Simulation summary

- 1T-PtS2, scheme: MBD-FI, parts: layers: HSE06+TS (on r2SCAN+rVV10's structures) exfoliation energy per unit area (HSE06+TS-vdW) 22.2 meV Å⁻²
- Al31Ge16SbS16 [P2]: an optimally tuned hybrid (PBE-based) tuned short-range Hartree–Fock exchange fraction 29.6 %, WF spread Ω for the orbital used to tune the hybrid 3.87 Å²
- Nb4GaB [P4/mcc]: r2SCAN ΔE(H*) − ΔE(OH*) computed with r2SCAN 1.04 eV
- Sc2NbB6 [P6/mmm]: r2SCAN D_calc 4.75 g/cm^3, ΔE vs. competing phases -8 meV/atom, cohesive energy per atom 6.69 eV per atom, DOS(E_F) 0.18 per eV per atom
- BiAl7C32N16H32Br24 [C2]: r2SCAN+D4 heat of formation -0.37 eV per atom
- Cu16Cd7CoSn8Te16S16 [Fmm2]: r2SCAN+rVV10 K_0 61 GPa
- Gd2Mo3O12 [C2/c], neutral O vacancy: r2SCAN+U change in net magnetic moment per vacancy 2 Bohr magnetons
- LiScGeO4(101) surface [Pnma]: r2SCAN surface energy γ 1.09 J/m2
- zinc-blende BeSe: DD-RSH-CAM with spin-orbit coupling computed DD-RSH-CAM minimum direct gap minus fundamental gap 2.02 eV
- Hf2Zr2O [P4/mmm]: r2SCAN shear modulus 78 GPa, Young's modulus of elasticity 196 GPa
- full-Heusler Ru2MnSi(110) surface: r2SCAN adsorption energy of intact H2O (r²SCAN) -0.54 eV
- β-TaON: G0W0@r2SCAN computed difference between the direct and fundamental G0W0 band gaps without excitonic effects 0.20 eV
- CdAlCl4 [P-1]: r2SCAN+rVV10 shear modulus 6 GPa, Young's modulus of elasticity 15 GPa
- Sr16Cu7FeO28 [P1]: r2SCAN+U (remark: the magnetic order is undecided) largest atom-resolved magnetic moment 3.05 Bohr magnetons, saturation magnetic polarisation J_s 0.05 T, ferromagnetic stabilization energy relative to the lowest competing magnetic order -114 meV per magnetic atom
- Fe5Sn7 [I4mm]: r2SCAN D_calc 7.88 g/cm^3, ΔE vs. competing phases 156 meV/atom, cohesive energy per atom 3.69 eV per atom, DOS(E_F) 0.51 per eV per atom
- 8H-SiC, Fe substitutional on Si: r2SCAN, against HSE06's band edges donor level below the CBM 1.70 eV, acceptor charge transition level referenced to the VBM 1.51 eV, ionisation energy of the defect's deepest level with respect to the closer band edge 1.15 eV